First-principles data

We ran DFT-LDA on PbB2Se2S2 (C2) and found that its excess enthalpy over a mechanical mixture of I422 PbB<sub>2</sub>Se<sub>4</sub> and I422 PbB<sub>2</sub>S<sub>4</sub> is 4.448 meV per atom.